Na3(NO3)(SO4)·H2O (P21/m): theory against experiment

Density: calculated: r2SCAN+rVV10 2.28 g/cm³ | measured: 2.2 g/cm³ (darapskite, monoclinic, single crystal)